Simulation summary

Crystal & Space group & System & Functional & Result \\
\hline
InTaO4 & Cmmm & +1% uniaxial strain along [100] & GLLB-SC & calculated band gap 4.83 eV \\
Li2CrOBr5 & Cm, no. 8 & - & PET-OMat-S (machine-learned potential) & minimum optical phonon frequency ω_min at the Γ point (imaginary modes negative) 25.23 1/cm \\
RbCdIrBr4Cl2 & C2 & - & PBEsol & cell volume per atom 32.2 Å^3/atom \\
BeHgMg2S4 & R3m, no. 160 & - & HSE06 & ΔHf -1.05 eV atom⁻¹ \\
Li4Cu & I4/mmm, no. 139 & - & HSE06 & density of states within about 0.2 eV of the Fermi energy 0.358 states/eV per atom \\
MgCu2SiSTe3 & Cm, no. 8 & - & PBEsol & cell volume per atom 24.7 Å^3/atom \\
YCuOTe & P4/nmm, no. 129 & at 5 GPa & AM05 & cell volume per atom 17.1 Å^3/atom \\
TaWRu4Rh2 & P4/mmm, no. 123 & - & BEEF-vdW & density of states within about 0.2 eV of the Fermi energy 0.904 states/eV per atom \\